Computed values

compound, system, theory, remark, ¹¹⁵In C_Q [MHz]
non-crystalline In–Ga–Zn oxide with [In]:[Ga]:[Zn] = 4:2:3, "In atom (bonded to 5 O at 2.06 to 2.23 Å), defect-free quenched configuration #6", LAK on r²SCAN geometries, "such values missed their lab check, which had only other elements; a learned potential made the glass; the sign means little, as η is near 1", -141